DFT results

CaCoB4 (space group Cmmm, No. 65) (spin-orbit: if heavy) was studied in phonons alone in r2SCAN, at 300 K, where its phonon-limited resistivity at 300 K in r2SCAN, with any correction for spin-orbit coupling equals 24.57 μΩ cm and its mean free path of electrons at 300 K in r2SCAN, with any correction for spin-orbit coupling equals 17.3 nm.
MgHfH4 (space group R-3m, No. 166) (spin-orbit: if heavy) was studied in the Boltzmann equation for a metal (on r2SCAN's electron-phonon coupling, with PBEsol's spin-orbit correction), where its phonon-limited resistivity at 300 K in r2SCAN, with any correction for spin-orbit coupling equals 18.35 μΩ cm, its phonon-limited resistivity at 300 K along the best direction in r2SCAN, with any correction for spin-orbit coupling equals 12.74 μΩ cm, its ratio of the highest to the lowest resistivity by direction in r2SCAN, with any correction for spin-orbit coupling equals 12.04, its mean free path of electrons at 300 K in r2SCAN, with any correction for spin-orbit coupling equals 11.2 nm, its Drude lifetime of the electrons at 300 K in r2SCAN, with any correction for spin-orbit coupling equals 13.6 fs and its resistivity at 300 K of a square wire 8 nm wide in r2SCAN, with any correction for spin-orbit coupling equals 24.2 μΩ cm.
PdZn3 (space group I4/mmm, No. 139) (spin-orbit: if heavy) was studied in phonons alone in r2SCAN, at 300 K, where its phonon-limited resistivity at 300 K in r2SCAN, with any correction for spin-orbit coupling equals 8.72 μΩ cm and its mean free path of electrons at 300 K in r2SCAN, with any correction for spin-orbit coupling equals 13.6 nm.
Within phonons alone in r2SCAN, at 300 K, Sc2TcAl (space group Fm-3m, No. 225) (spin-orbit: if heavy) is found to have a phonon-limited resistivity at 300 K in r2SCAN, with any correction for spin-orbit coupling of 14.91 μΩ cm and a mean free path of electrons at 300 K in r2SCAN, with any correction for spin-orbit coupling of 8.4 nm.
Sc4AlN4 (space group I4/mmm, No. 139) (spin-orbit: if heavy) was studied in phonons alone in r2SCAN, at 300 K, where its phonon-limited resistivity at 300 K in r2SCAN, with any correction for spin-orbit coupling equals 34.02 μΩ cm and its mean free path of electrons at 300 K in r2SCAN, with any correction for spin-orbit coupling equals 10.7 nm.
Li2Y2MgZr3N7 (space group R3m, No. 160) (spin-orbit: if heavy) was studied in phonons alone in r2SCAN, at 300 K, where its phonon-limited resistivity at 300 K in r2SCAN, with any correction for spin-orbit coupling equals 51.78 μΩ cm and its mean free path of electrons at 300 K in r2SCAN, with any correction for spin-orbit coupling equals 6.6 nm.
Ca4YScN4 (space group P-3m1, No. 164) (spin-orbit: if heavy) was studied in phonons alone in r2SCAN, at 300 K, where its phonon-limited resistivity at 300 K in r2SCAN, with any correction for spin-orbit coupling equals 7.83 μΩ cm and its mean free path of electrons at 300 K in r2SCAN, with any correction for spin-orbit coupling equals 58.4 nm.
Ta3Sb (space group Pm-3n) (spin-orbit: if heavy) was studied in the Boltzmann equation for a metal (on r2SCAN's electron-phonon coupling, with PBEsol's spin-orbit correction), where its phonon-limited resistivity at 300 K in r2SCAN, with any correction for spin-orbit coupling equals 100.41 μΩ cm, its phonon-limited resistivity at 300 K along the best direction in r2SCAN, with any correction for spin-orbit coupling equals 100.41 μΩ cm, its ratio of the highest to the lowest resistivity by direction in r2SCAN, with any correction for spin-orbit coupling equals 1.00, its mean free path of electrons at 300 K in r2SCAN, with any correction for spin-orbit coupling equals 5.0 nm, its Drude lifetime of the electrons at 300 K in r2SCAN, with any correction for spin-orbit coupling equals 14.1 fs and its resistivity at 300 K of a square wire 8 nm wide in r2SCAN, with any correction for spin-orbit coupling equals 134.9 μΩ cm.
Nb9PS8 (space group P-6m2, No. 187) (spin-orbit: if heavy) was studied in phonons alone in r2SCAN, at 300 K, where its phonon-limited resistivity at 300 K in r2SCAN, with any correction for spin-orbit coupling equals 21.86 μΩ cm and its mean free path of electrons at 300 K in r2SCAN, with any correction for spin-orbit coupling equals 4.8 nm.
Within phonons alone in r2SCAN, at 300 K, Co3Ni3CuSi14 (space group R3, No. 146) (spin-orbit: if heavy) is found to have a phonon-limited resistivity at 300 K in r2SCAN, with any correction for spin-orbit coupling of 7.09 μΩ cm and a mean free path of electrons at 300 K of 31.6 nm.
Li5Cu2Al2 (space group P-3m1, No. 164) (spin-orbit: if heavy) was studied in phonons alone in r2SCAN, at 300 K, where its phonon-limited resistivity at 300 K in r2SCAN, with any correction for spin-orbit coupling equals 10.20 μΩ cm and its mean free path of electrons at 300 K in r2SCAN, with any correction for spin-orbit coupling equals 10.1 nm.
PtTe2 (space group R-3m, No. 166) (spin-orbit: if heavy) was studied in the Boltzmann equation for a metal (on r2SCAN's electron-phonon coupling, with PBEsol's spin-orbit correction), where its phonon-limited resistivity at 300 K in r2SCAN, with any correction for spin-orbit coupling equals 107.84 μΩ cm, its phonon-limited resistivity at 300 K along the best direction in r2SCAN, with any correction for spin-orbit coupling equals 99.04 μΩ cm, its ratio of the highest to the lowest resistivity by direction in r2SCAN, with any correction for spin-orbit coupling equals 1.32, its mean free path of electrons at 300 K in r2SCAN, with any correction for spin-orbit coupling equals 6.3 nm, its Drude lifetime of the electrons at 300 K in r2SCAN, with any correction for spin-orbit coupling equals 15.3 fs and its resistivity at 300 K of a square wire 8 nm wide in r2SCAN, with any correction for spin-orbit coupling equals 158.7 μΩ cm.
Mo3N2 (space group R-3m, No. 166) (spin-orbit: if heavy) was studied in phonons alone in r2SCAN, at 300 K, where its phonon-limited resistivity at 300 K in r2SCAN, with any correction for spin-orbit coupling equals 33.49 μΩ cm and its mean free path of electrons at 300 K in r2SCAN, with any correction for spin-orbit coupling equals 2.8 nm.
Within the Boltzmann equation for a metal (on r2SCAN's electron-phonon coupling, with PBEsol's spin-orbit correction), LuScSbAs (space group R3m) (spin-orbit: if heavy) is found to have a phonon-limited resistivity at 300 K in r2SCAN, with any correction for spin-orbit coupling of 21.83 μΩ cm, a phonon-limited resistivity at 300 K along the best direction in r2SCAN, with any correction for spin-orbit coupling of 21.26 μΩ cm, a ratio of the highest to the lowest resistivity by direction in r2SCAN, with any correction for spin-orbit coupling of 1.09, a mean free path of electrons at 300 K in r2SCAN, with any correction for spin-orbit coupling of 23.2 nm, a Drude lifetime of the electrons at 300 K of 33.8 fs and a resistivity at 300 K of a square wire 8 nm wide in r2SCAN, with any correction for spin-orbit coupling of 80.6 μΩ cm.
Within phonons alone in r2SCAN, at 300 K, Mg2N (space group R-3m, No. 166) (spin-orbit: if heavy) is found to have a phonon-limited resistivity at 300 K in r2SCAN, with any correction for spin-orbit coupling of 24.08 μΩ cm and a mean free path of electrons at 300 K in r2SCAN, with any correction for spin-orbit coupling of 8.9 nm.
Within phonons alone in r2SCAN, at 300 K, ScZr3N4 (space group Pm-3m, No. 221) (spin-orbit: if heavy) is found to have a phonon-limited resistivity at 300 K in r2SCAN, with any correction for spin-orbit coupling of 12.72 μΩ cm and a mean free path of electrons at 300 K in r2SCAN, with any correction for spin-orbit coupling of 6.7 nm.
Mg3Ta3Pd4 (space group P4/mmm, No. 123) (spin-orbit: if heavy) was studied in the Boltzmann equation for a metal (on r2SCAN's electron-phonon coupling, with PBEsol's spin-orbit correction), where its phonon-limited resistivity at 300 K in r2SCAN, with any correction for spin-orbit coupling equals 20.79 μΩ cm, its phonon-limited resistivity at 300 K along the best direction in r2SCAN, with any correction for spin-orbit coupling equals 16.45 μΩ cm, its ratio of the highest to the lowest resistivity by direction in r2SCAN, with any correction for spin-orbit coupling equals 2.68, its mean free path of electrons at 300 K in r2SCAN, with any correction for spin-orbit coupling equals 8.0 nm, its Drude lifetime of the electrons at 300 K in r2SCAN, with any correction for spin-orbit coupling equals 11.8 fs and its resistivity at 300 K of a square wire 8 nm wide in r2SCAN, with any correction for spin-orbit coupling equals 27.3 μΩ cm.
Mg4In3H2 (space group I4/mmm, No. 139) (spin-orbit: if heavy) was studied in phonons alone in r2SCAN, at 300 K, where its phonon-limited resistivity at 300 K in r2SCAN, with any correction for spin-orbit coupling equals 9.48 μΩ cm and its mean free path of electrons at 300 K in r2SCAN, with any correction for spin-orbit coupling equals 12.9 nm.
Sc3SiB5 (space group P-62m, No. 189) (spin-orbit: if heavy) was studied in phonons alone in r2SCAN, at 300 K, where its phonon-limited resistivity at 300 K in r2SCAN, with any correction for spin-orbit coupling equals 10.82 μΩ cm and its mean free path of electrons at 300 K in r2SCAN, with any correction for spin-orbit coupling equals 12.6 nm.
Within the Boltzmann equation for a metal (on r2SCAN's electron-phonon coupling, with PBEsol's spin-orbit correction), Lu3B3N (space group P-3m1, No. 164) (spin-orbit: if heavy) is found to have a phonon-limited resistivity at 300 K in r2SCAN, with any correction for spin-orbit coupling of 22.19 μΩ cm, a phonon-limited resistivity at 300 K along the best direction in r2SCAN, with any correction for spin-orbit coupling of 16.08 μΩ cm, a ratio of the highest to the lowest resistivity by direction in r2SCAN, with any correction for spin-orbit coupling of 5.74, a mean free path of electrons at 300 K in r2SCAN, with any correction for spin-orbit coupling of 9.4 nm, a Drude lifetime of the electrons at 300 K of 16.1 fs and a resistivity at 300 K of a square wire 8 nm wide in r2SCAN, with any correction for spin-orbit coupling of 29.0 μΩ cm.
Within phonons alone in r2SCAN, at 300 K, Ni3InGe2 (space group P6/mmm) (spin-orbit: if heavy) is found to have a phonon-limited resistivity at 300 K in r2SCAN, with any correction for spin-orbit coupling of 12.91 μΩ cm and a mean free path of electrons at 300 K in r2SCAN, with any correction for spin-orbit coupling of 12.4 nm.
Within phonons alone in r2SCAN, at 300 K, TiNbAlB6 (space group P-6m2, No. 187) (spin-orbit: if heavy) is found to have a phonon-limited resistivity at 300 K in r2SCAN, with any correction for spin-orbit coupling of 14.73 μΩ cm and a mean free path of electrons at 300 K in r2SCAN, with any correction for spin-orbit coupling of 13.2 nm.
Zr2AsP (space group P63/mmc, No. 194) (spin-orbit: if heavy) was studied in phonons alone in r2SCAN, at 300 K, where its phonon-limited resistivity at 300 K in r2SCAN, with any correction for spin-orbit coupling equals 26.16 μΩ cm and its mean free path of electrons at 300 K in r2SCAN, with any correction for spin-orbit coupling equals 11.9 nm.
Within phonons alone in r2SCAN, at 300 K, In2Se (space group P-3m1, No. 164) (spin-orbit: if heavy) is found to have a phonon-limited resistivity at 300 K in r2SCAN, with any correction for spin-orbit coupling of 39.30 μΩ cm and a mean free path of electrons at 300 K in r2SCAN, with any correction for spin-orbit coupling of 5.9 nm.
Within the Boltzmann equation for a metal (on r2SCAN's electron-phonon coupling, with PBEsol's spin-orbit correction), Mg4Ta3Au5 (space group P4/mmm, No. 123) (spin-orbit: if heavy) is found to have a phonon-limited resistivity at 300 K in r2SCAN, with any correction for spin-orbit coupling of 23.02 μΩ cm, a phonon-limited resistivity at 300 K along the best direction of 16.94 μΩ cm, a ratio of the highest to the lowest resistivity by direction of 4.82, a mean free path of electrons at 300 K in r2SCAN, with any correction for spin-orbit coupling of 6.5 nm, a Drude lifetime of the electrons at 300 K in r2SCAN, with any correction for spin-orbit coupling of 8.1 fs and a resistivity at 300 K of a square wire 8 nm wide in r2SCAN, with any correction for spin-orbit coupling of 25.3 μΩ cm.
Mg4PdCu (space group I422, No. 97) (spin-orbit: if heavy) was studied in phonons alone in r2SCAN, at 300 K, where its phonon-limited resistivity at 300 K in r2SCAN, with any correction for spin-orbit coupling equals 6.20 μΩ cm and its mean free path of electrons at 300 K in r2SCAN, with any correction for spin-orbit coupling equals 18.1 nm.
Na2LuS2 (space group P-3m1, No. 164) (spin-orbit: if heavy) was studied in the Boltzmann equation for a metal (on r2SCAN's electron-phonon coupling, with PBEsol's spin-orbit correction), where its phonon-limited resistivity at 300 K in r2SCAN, with any correction for spin-orbit coupling equals 26.19 μΩ cm, its phonon-limited resistivity at 300 K along the best direction equals 17.52 μΩ cm, its ratio of the highest to the lowest resistivity by direction equals 148.57, its mean free path of electrons at 300 K in r2SCAN, with any correction for spin-orbit coupling equals 21.4 nm, its Drude lifetime of the electrons at 300 K in r2SCAN, with any correction for spin-orbit coupling equals 31.3 fs and its resistivity at 300 K of a square wire 8 nm wide in r2SCAN, with any correction for spin-orbit coupling equals 41.5 μΩ cm.
Within phonons alone in r2SCAN, at 300 K, SrNiSi3 (space group I4mm) (spin-orbit: if heavy) is found to have a phonon-limited resistivity at 300 K in r2SCAN, with any correction for spin-orbit coupling of 19.86 μΩ cm and a mean free path of electrons at 300 K in r2SCAN, with any correction for spin-orbit coupling of 8.0 nm.
Within phonons alone in r2SCAN, at 300 K, CoNi3Si8 (space group Pm-3m, No. 221) (spin-orbit: if heavy) is found to have a phonon-limited resistivity at 300 K in r2SCAN, with any correction for spin-orbit coupling of 7.87 μΩ cm and a mean free path of electrons at 300 K in r2SCAN, with any correction for spin-orbit coupling of 30.2 nm.
Within phonons alone in r2SCAN, at 300 K, LaZn3Si (space group I4mm, No. 107) (spin-orbit: if heavy) is found to have a phonon-limited resistivity at 300 K in r2SCAN, with any correction for spin-orbit coupling of 23.93 μΩ cm and a mean free path of electrons at 300 K of 9.9 nm.
Within phonons alone in r2SCAN, at 300 K, ScGa2 (space group Imma, No. 74) (spin-orbit: if heavy) is found to have a phonon-limited resistivity at 300 K in r2SCAN, with any correction for spin-orbit coupling of 26.26 μΩ cm and a mean free path of electrons at 300 K in r2SCAN, with any correction for spin-orbit coupling of 5.6 nm.
ZrSi2-type HfSi2 (spin-orbit: if heavy) was studied in the Boltzmann equation for a metal (on r2SCAN's electron-phonon coupling, with PBEsol's spin-orbit correction), where its phonon-limited resistivity at 300 K in r2SCAN, with any correction for spin-orbit coupling equals 18.23 μΩ cm, its phonon-limited resistivity at 300 K along the best direction in r2SCAN, with any correction for spin-orbit coupling equals 12.87 μΩ cm, its ratio of the highest to the lowest resistivity by direction in r2SCAN, with any correction for spin-orbit coupling equals 3.18, its mean free path of electrons at 300 K in r2SCAN, with any correction for spin-orbit coupling equals 13.3 nm, its Drude lifetime of the electrons at 300 K equals 18.1 fs and its resistivity at 300 K of a square wire 8 nm wide in r2SCAN, with any correction for spin-orbit coupling equals 30.8 μΩ cm.